Simulation summary

1. KAgO$_{2}$ (space group #12): r2SCAN meta-GGA crystal density 4.57 g cm⁻³, E$_{compound}$ − E$_{competing}$ phases 12 meV per atom, cohesive energy per atom 3.12 eV/atom
2. BaAlSiH (space group #156): r2SCAN meta-GGA crystal density 3.78 g cm⁻³, E$_{compound}$ − E$_{competing}$ phases -75 meV per atom, cohesive energy per atom 3.70 eV/atom
3. BaPd2Ga (space group P63/mmc): r²SCAN+rVV10 crystal density 7.51 g cm⁻³, E$_{compound}$ − E$_{competing}$ phases 32 meV per atom, cohesive energy per atom 4.23 eV/atom, electronic DOS g(E$_{F}$) 0.47 per eV per atom
4. KNaNi$_{2}$O$_{4}$ (space group #63): r²SCAN+U crystal density 4.69 g cm⁻³
5. LaRh$_{2}$Ga$_{3}$ (space group #65): DFT (PBE) crystal density 8.39 g cm⁻³, E$_{compound}$ − E$_{competing}$ phases 70 meV per atom, cohesive energy per atom 4.60 eV/atom, electronic DOS g(E$_{F}$) 0.55 per eV per atom
6. Li$_{2}$MgSnSe$_{4}$ (space group #31): r²SCAN+rVV10 crystal density 3.87 g cm⁻³, E$_{compound}$ − E$_{competing}$ phases -8 meV per atom, cohesive energy per atom 3.50 eV/atom; vs experiment: Li2MgSnSe4 (orthorhombic): density 3.867 g/cm³ (calculated from X-ray cell)
7. SrTaSbO$_{6}$ (space group #149): r2SCAN meta-GGA crystal density 6.17 g cm⁻³, E$_{compound}$ − E$_{competing}$ phases 54 meV per atom, cohesive energy per atom 5.89 eV/atom
8. Mg2Mn2CrO8 (space group C2/m): r²SCAN+U crystal density 3.96 g cm⁻³, E$_{compound}$ − E$_{competing}$ phases 78 meV per atom
9. Ba3Tm2O6 (space group R3): r2SCAN meta-GGA crystal density 7.07 g cm⁻³
10. K3Ra2BaSb3 (space group Imm2): r2SCAN meta-GGA crystal density 4.08 g cm⁻³, cohesive energy per atom 2.62 eV/atom
11. Ni3In2Pb (space group P6/mmm): r2SCAN meta-GGA crystal density 9.71 g cm⁻³, E$_{compound}$ − E$_{competing}$ phases 21 meV per atom, cohesive energy per atom 3.72 eV/atom, electronic DOS g(E$_{F}$) 0.63 per eV per atom
12. BiSeI (space group P3m1): r²SCAN+rVV10 crystal density 6.63 g cm⁻³, E$_{compound}$ − E$_{competing}$ phases 9 meV per atom, cohesive energy per atom 2.72 eV/atom; vs experiment: BiSeI (Pnma): density 7.16 g/cm³ (298 K, X-ray)
13. Cs2CoSe2 (space group Ibam): r²SCAN+rVV10 crystal density 4.68 g cm⁻³, E$_{compound}$ − E$_{competing}$ phases -42 meV per atom, cohesive energy per atom 3.41 eV/atom
14. SrCoO$_{2}$ (space group #122): r²SCAN+U crystal density 5.26 g cm⁻³
15. calcite-type InBO$_{3}$: DFT (PBE) crystal density 5.30 g cm⁻³, E$_{compound}$ − E$_{competing}$ phases -63 meV per atom, cohesive energy per atom 5.61 eV/atom
16. HgIBr (space group Cmc21): r²SCAN+D4 crystal density 6.07 g cm⁻³, E$_{compound}$ − E$_{competing}$ phases 5 meV per atom